Calculations on Cs₃Pd₂Hg₇ (space group I4/mmm) with r²SCAN+rVV10 yield a volume of 34.6 Å³ per atom.

Calculations on LaAgCdP₂ (space group P3m1) with r2SCAN meta-GGA yield a volume of 22.5 Å³ per atom.

With HSE06 without dispersion (on r²SCAN+rVV10's structures), we obtain for BiSbTe₃ (space group R3m) (scheme: MBD-FI, parts: layers) an exfoliation energy in HSE06 without a dispersion term of 1.5 meV/Å².

With a hydrogen-like model (on r²SCAN+rVV10's band mass), we obtain for a Gaᵢ center in ordered Hg₀.₂₅Zn₀.₇₅Te (space group Pmn2₁) (remark: a hydrogen-like estimate) a defect's donor level by DD-RSH-CAM, below the conduction-band bottom of 0.01 eV and a defect's deepest level by DD-RSH-CAM, from the nearer band edge of 0.01 eV.